{"compound": "reaction CoCp(CO)* → Co(CO)* + (Cp)* on Co(0001)", "method": "rev-vdW-DF2", "remark": "this method missed its lab check; the saddle has no imaginary mode on a rigid slab; the barrier may be far too high, as the path may not begin at the reactant's lowest pose", "activation barrier from the adsorbed reactant [eV]": 0.70}
{"compound": "glassy InGaZnO4", "system": "Ga atom (bonded to 5 O; 3.86 Å from the defect) at an O vacancy (charge +2; the missing O was bonded to 1 In and 3 Zn; nearest metals Zn at 2.0 Å, In at 2.2 Å, Zn at 2.4 Å, Zn at 2.7 Å and Zn at 3.3 Å)", "method": "LAK on r2SCAN geometries", "remark": "such values missed their lab check; a learned potential made the glass; includes a lasting rearrangement of the glass", "quadrupole coupling C_Q of ⁷¹Ga [MHz]": 5.8}
{"compound": "bare W(110)", "system": "tetrakis(dimethylamido)zirconium adsorbed on a full inhibitor layer of bis(dimethylamino)dimethylsilane (bound by SiMe2(NMe2)2 → SiC4H12N* + C2H6N*; 1.3 per nm²), 1.48 nm² cell", "method": "transition-state theory on rev-vdW-DF2//r2SCAN+rVV10", "remark": "not checked against measurements; with estimated vibrations", "log10 of the rate constant of molecular desorption in s⁻¹ (150 °C)": 12.4}
{"compound": "amorphous Al2O3 with a surface OH density of 7.2 nm⁻²", "system": "I atom (bonded to Si) of intact adsorbed SiI4, coverage 0.90 × 10¹⁴ cm⁻²", "method": "r2SCAN on r2SCAN+rVV10 geometries", "remark": "one small patch, and a learned potential made the glass; the surface is metastable, as it has a lower form; at best metastable, as a reacted form is lower", "Bader charge of I (ground state) [e]": -0.46, "Bader charge of I (with the core hole, counting its charge) [e]": 0.12, "adsorbate's gain of Bader electrons with the core hole (which overstates the charge transfer)": 0.11}
{"compound": "α-cristobalite SiO2(101) with 4.9 single silanols per nm²", "system": "etch step (*CH2)(*O)2SiF + H(g) → (*O)2SiF• + *CH3 (H• breaking the Si-C back bond, from the C side; CH2 in place of one of the site's O neighbours), 1.63 nm² cell", "method": "ωB97M-V//r2SCAN+rVV10", "remark": "not checked against measurements; the product probably lies well above its usual form", "reaction energy (from the separated reactants to the product) [eV]": 0.25}
{"compound": "gas-phase reaction S(OEt)2 → S(OEt) + OEt", "method": "a collision-limit estimate on ωB97M-V//PBE0-D3(BJ)", "remark": "not checked against measurements", "log10 of an upper bound on the high-pressure rate constant in s⁻¹ (200 °C)": -8.8, "log10 of an upper bound on the high-pressure rate constant in s⁻¹ (300 °C)": -3.7, "log10 of an upper bound on the high-pressure rate constant in s⁻¹ (400 °C)": -0.1}
{"compound": "HfSiO4 with an amorphous structure", "system": "one H2O molecule, at the bottleneck of one simulation cell, within a ring of 7 Si and 7 O, centered 2.25 Å from the nearest atom of the unperturbed glass, shortest contact H···O 2.01 Å", "method": "r2SCAN+rVV10", "remark": "not checked against measurements; a learned potential made the glass; for the intact gas, which may also react with the glass; one of the path's saddles is unconfirmed, so the barrier may be too low; a lower path may be missing", "barrier to permeation (highest point of the easiest path through the glass, relative to the free gas) [eV]": -0.02, "barrier to diffusion (highest point of the easiest path through the glass, relative to the lowest site) [eV]": 1.33, "zero-point correction to the barrier to permeation [eV]": 0.10}
{"compound": "the gas-phase ligand exchange MoOCl3 + SiH(CH3)3 → MoH(O)Cl2 + SiCl(CH3)3", "method": "r2SCAN-D4//ωB97X-D3(BJ)", "remark": "not checked against measurements", "reaction enthalpy at 298 K [kJ/mol]": -17.9}
{"compound": "single V atom on free-standing ML 1T-SnS2 with a top-bottom S vacancy pair at the shortest possible separation", "method": "RPBE on r2SCAN+rVV10 geometries", "remark": "the same calculation in r2SCAN+rVV10 missed its lab check; a lower state that displaces an atom of the sheet isn't counted", "binding energy (at its deepest site, against the free atom, positive if bound) [eV]": 5.00, "energy relative to an adatom on the pristine sheet (at its deepest site) [eV]": -0.67}
{"compound": "two-atom system of uncharged Ni and Lu in free space", "system": "lowest electronic state found, interaction energy divided by the bare nuclear Coulomb repulsion", "method": "scalar-relativistic r2SCAN", "remark": "not checked against measurements", "screening function (0.3 Å apart)": 0.113, "screening function (0.35 Å apart)": 0.0874, "screening function (0.4 Å apart)": 0.0671, "screening function (0.45 Å apart)": 0.0523, "screening function (0.5 Å apart)": 0.0414, "screening function (0.6 Å apart)": 0.0266}
{"compound": "gas-phase reaction Ta(NEt2)5 + H2S → Ta(NEt2)4(SH) + HNEt2", "method": "ωB97M-V//PBE0-D3(BJ)", "remark": "not checked against measurements", "reaction enthalpy at 298 K [kJ/mol]": -45.0, "Gibbs energy of reaction at 298 K and 1 bar [kJ/mol]": -61, "Gibbs energy of reaction at 500 K and 1 bar [kJ/mol]": -71, "Gibbs energy of reaction at 700 K and 1 bar [kJ/mol]": -81}
{"compound": "polar o-phase ZrO2 with Si replacing 12.5% of the cations plane by plane, in adjacent cation planes normal to its a axis", "system": "variable-cell relaxation to zero stress, Zr28Si4O64 supercell", "method": "HSE", "remark": "not checked against measurements", "calculated band gap (counting any defect levels) [eV]": 5.17}
{"compound": "gas-phase abstraction Mo(N(CH3)2)4 + H → Mo(CH3NCH2)(N(CH3)2)3 + H2", "method": "transition-state theory with Eckart tunneling on PW6B95-D3(BJ)//ωB97X-D3(BJ)", "remark": "not checked against measurements; in ωB97M-V at 300 °C it's limited by collisions, so only an upper bound; part of the path wasn't followed, so the barrier may be higher; overstated, as the saddle lies below the reactants", "log10 of the rate constant in cm³ molecule⁻¹ s⁻¹ (100 °C, high-pressure limit)": -8.7, "log10 of the rate constant in cm³ molecule⁻¹ s⁻¹ (200 °C, high-pressure limit)": -8.6, "log10 of the rate constant in cm³ molecule⁻¹ s⁻¹ (300 °C, high-pressure limit)": -8.6, "log10 of the rate constant in cm³ molecule⁻¹ s⁻¹ (400 °C, high-pressure limit)": -8.5}
{"compound": "bare W(110) versus methylated amorphous SiO2 (a model of SiOCH), with 2.8 Si-CH3 and 1.4 OH per nm²", "system": "initial uptake of bis(ethylcyclopentadienyl)ruthenium after the inhibitor bis(dimethylamino)dimethylsilane (100 Pa; a layer with a one-molecule gap in each cell wherever it stays, which leaves SiOCH with none), precursor pressure at the surface 10 Pa", "method": "transition-state theory on rev-vdW-DF2//r2SCAN+rVV10 (no better than guessing on published processes)", "remark": "this method missed its lab check on sticking probabilities; first steps on ideal surfaces, not a film's selectivity; one patch of a glass that a learned potential made; the limits are for a further step that takes 1 s or no time; the slab may have a lower form; this approach missed its lab check on selectivity; uptake on SiOCH may be too high; uptake on W(110) may be too high", "lower limit of log10 of the uptake rate on W(110) over that on SiOCH (150 °C)": 19.1, "upper limit of log10 of the uptake rate on W(110) over that on SiOCH (150 °C)": 22.0}
{"compound": "an adatom of Cl on free-standing monolayer 2H-MoSe2", "method": "rev-vdW-DF2", "remark": "such values missed their lab check", "transition level above valence band (+1/0) [eV]": -0.10, "transition level below conduction band (+1/0) [eV]": 1.59, "transition level relative to the vacuum level (+1/0) [eV]": -5.63, "transition level above valence band (0/-1) [eV]": 0.59, "transition level below conduction band (0/-1) [eV]": 0.90, "transition level relative to the vacuum level (0/-1) [eV]": -4.94}
{"compound": "acac adlayer on Al/Rh-terminated RhAl(110)", "system": "1.01 nm² cell, acac: acetylacetonate", "method": "r2SCAN+rVV10//rev-vdW-DF2", "remark": "not checked against measurements; the surface itself rearranges", "mean formation energy per adsorbate (4.9 per nm², against CH4(g), H2O(g) and H2(g)) [eV]": 5.40}
{"compound": "a-InGaZnO (In:Ga:Zn = 5:1:3)", "system": "O atom (bonded to 3 In and 1 Zn at 2.06 to 2.27 Å), no defects, quench #3", "method": "r²SCAN", "remark": "such values missed their lab check; a learned potential made the glass", "quadrupole coupling C_Q of ¹⁷O [MHz]": 2.50, "field-gradient asymmetry η": 0.84}
{"compound": "W(110)/m-HfO2(010)/W(110) stack with an interstitial O", "system": "electrode side of interface 1, 2.5 Å from the interface, 9.4×10¹³ /cm²", "method": "HSE", "remark": "one site in one model; not checked against measurements", "formation energy at the electrode's Fermi level (against O2 molecules) [eV]": 0.66}
{"compound": "two-atom system of uncharged H and Cu in free space", "system": "lowest state found, referenced to the free atoms", "method": "scalar-relativistic LDA", "remark": "not checked against measurements", "interaction energy (0.6 Å apart) [eV]": 29.62, "interaction energy (0.7 Å apart) [eV]": 15.48, "interaction energy (0.8 Å apart) [eV]": 7.450, "interaction energy (0.9 Å apart) [eV]": 2.691, "interaction energy (1 Å apart) [eV]": -0.155, "interaction energy (1.1 Å apart) [eV]": -1.826}
{"compound": "Ru(0001) surface with a 1/4 ML p(2×2) oxygen adlayer in hcp hollow sites", "system": "O atom (in O2Ru; bonded to Ru) of reacted RuO4 (split into O2Ru (on Ru) and 2 × O (on Ru)), coverage 0.99 × 10¹⁴ cm⁻²", "method": "r2SCAN ΔSCF on r2SCAN+rVV10 geometries", "remark": "its lab check passed, but had no case like this; other products may be lower", "core-level O 1s binding energy (from the Fermi level, calibrated to one measured line) [eV]": 529.47}
{"compound": "bare NiSi(010), in the setting Pnma, whose b is the shortest axis", "system": "O atom (in Cl3OW; bonded to W, and to Si of the surface) of reacted WOCl4 (split into Cl3OW (on Ni and Si) and Cl (on Si)), coverage 0.89 per nm²", "method": "r2SCAN ΔSCF on r2SCAN+rVV10 geometries", "remark": "its lab check passed, but had no case like this; the thin slab distorts; the surface is metastable, as it has a lower form; other products may be lower", "core-level O 1s binding energy (from the Fermi level, calibrated to one measured line) [eV]": 530.71}
{"compound": "a-InGaZnO (In:Ga:Zn = 10:1:1)", "system": "In atom (bonded to 5 O; 2.73 Å from the defect) at an O vacancy holding one H (charge +1; as H on metal; the missing O was bonded to 4 In; nearest metals In at 2.0 Å, In at 2.3 Å, In at 2.6 Å, In at 2.7 Å and Ga at 3.4 Å)", "method": "HSE06 on r2SCAN geometries", "remark": "such values missed their lab check, which had only other elements; a learned potential made the glass", "quadrupole coupling C_Q of ¹¹⁵In [MHz]": 383}
{"compound": "H:Si(110) surface", "system": "reaction GaCH3(g) + H* → GaH(CH3)* (insertion in a surface bond) at a surface Si atom, simulation box cross-sectional area: 1.25 nm2", "method": "transition-state theory on HSE06-D3(BJ)//r2SCAN+rVV10 with a ωB97M-V cluster correction", "remark": "not checked against measurements", "log10 of the rate constant of crossing the barrier in s⁻¹ (from the adsorbed state, 800 °C)": 8.1, "log10 of the rate constant of crossing the barrier in s⁻¹ (from the adsorbed state, 1000 °C)": 8.7}
{"compound": "gaseous TiCl4", "system": "10 Pa in N2 diluent (100 Pa)", "method": "r2SCAN-D4//PBE0-D3(BJ)", "remark": "not checked against measurements", "log10 of the equilibrium fraction of formula units that are monomers (100 °C)": 0.0, "log10 of the equilibrium fraction of formula units that are monomers (200 °C)": 0.0, "log10 of the equilibrium fraction of formula units that are monomers (300 °C)": 0.0, "log10 of the equilibrium fraction of formula units that are monomers (400 °C)": 0.0}